First-principles data

According to PBEsol on HSE06 geometries, an aluminum–oxygen divacancy (V_Al–V_O) in θ-aluminium oxide (C2/m) (charge -2, spin 1/2, on the Al site with 4 O at a mean 1.77 Å and the O site with 3 Al at a mean 1.83 Å, about Cs symmetry, nucleus: Al with 6 O at 1.84 to 1.96 Å, part of the defect, 4.75 Å from the atom with the most spin) has an aluminum-27 nuclear quadrupole coupling eQV_zz/h of 5.19 MHz and a Voronoi spin population of the atom of 0.000 electrons.
According to DD-PBE0 on HSE06 geometries, an aluminum–nitrogen divacancy (V_Al–V_N) in wurtzite aluminum nitride (charge -1, spin 1/2, about Cs symmetry, nucleus: Al with 4 N at 1.85 to 1.91 Å, 3.03 Å from the atom with the most spin, mean of 2 alike) has an aluminum-27 nuclear quadrupole coupling eQV_zz/h of -3.40 MHz and a Voronoi spin population of the atom of 0.005 electrons.